| Compound | System | Method | Remark | Binding-energy shift of the Te 3d photoemission peak from its position in the defect-free material [eV] |
|---|---|---|---|---|
| sphalerite-type CdTe | defect pair of a Na-on-Cd substitution and the Cd vacancy (Na$_\text{Cd}$–V$_\text{Cd}$), charge -1, atom: Te with 1 Te at 2.79 Å, 2 Cd at 2.91 Å and 1 Na at 3.08 Å, 2.4 Å from the defect | HSE06 ΔSCF on r2SCAN geometries | such values missed their lab check, which had only other elements | 0.37 |